When HfZrGe2O8 [I-4] is calculated with r2SCAN (remark: doubtful: it includes the strain energy of another functional's geometry), the formation energy is -2.87 eV per atom. We ran LDA on Sn2SiGeO8 [P1] and found that its formation energy is -1.90 eV per atom. When BaSrPb2O6 [Imm2] is calculated with PBEsol, the formation energy is -1.82 eV per atom. We ran PET-OMat-S (machine-learned potential) on orthorhombic GaIn11La2Li2 [Fmm2] and found that its formation energy is -0.32 eV per atom. We ran LDA on orthorhombic indium monoselenide [Pnnm] (remark: doubtful: it relaxed to a cell whose proportions differ from the given one's by over 8%) and found that its formation energy is -0.49 eV per atom. In experiments on InSe (phase not stated), the formation enthalpy is -118 kJ/mol (powder, 298.15 K, uncertainty 13 kJ/mol, auxiliary data not documented, oxygen combustion calorimetry). We ran LDA on orthorhombic Pb3S2Se [Immm] (remark: doubtful: it includes the strain energy of another functional's geometry) and found that its formation energy is -0.60 eV per atom. When orthorhombic strontium chloride [Pnnm] is calculated with PET-OMAD-S+D3(BJ) (machine-learned potential), the formation energy is -2.60 eV per atom. When SrCl2 (Fm-3m) is measured, the formation enthalpy is -833.85 kJ/mol (298.15 K). When monoclinic Zn3HgTe4 [Cm] is calculated with PET-MAD-S 1.6 (machine-learned potential), the formation energy is -0.48 eV per atom. When monoclinic Ga2GeSiO7 [Cm] is calculated with optB86b-vdW (remark: doubtful: it includes the strain energy of another functional's geometry), the formation energy is -2.16 eV per atom. We ran rSCAN on cubic cesium tin bromide [Pm-3m] and found that its formation energy is -1.43 eV per atom. When RuNiAl3 [I4mm] is calculated with PET-OMat-S (machine-learned potential), the formation energy is -0.62 eV per atom. We ran PET-MAD-S 1.6 (machine-learned potential) on monoclinic Al3Ga2ScN6 [Cm] and found that its formation energy is -1.31 eV per atom. When trigonal HfSSe [P3m1] is calculated with PET-MAD-S 1.6+D3(BJ) (machine-learned potential), the formation energy is -1.72 eV per atom. We ran SevenNet-l3i5 (machine-learned potential) on Y2HfZrO7 [Imma] and found that its formation energy is -3.48 eV per atom. When rhombohedral calcium cyanamide [R-3m] is calculated with LDA (remark: doubtful: it includes the strain energy of another functional's geometry), the formation energy is -1.05 eV per atom. Experiment gives it a formation enthalpy of -350.6 kJ/mol (F5_1, 298 K). When trigonal Ga2In4P3As3 [P3m1] is calculated with PET-MAD-S 1.6+D3(BJ) (machine-learned potential), the formation energy is -0.37 eV per atom.